Computed values

Ba2Gd5Sb5Te2 (space group I4/mmm)
functional: r2SCAN meta-GGA
V/N: 34.3 Å3/atom

BCLa2 (space group C2/m)
functional: r2SCAN meta-GGA
remark: the magnetic order is undecided
maximum atomic magnetic moment μ_max: 0.03 μB
μ0M: 0.02 T
magnitude of the spin polarization at the Fermi level: 0.00 %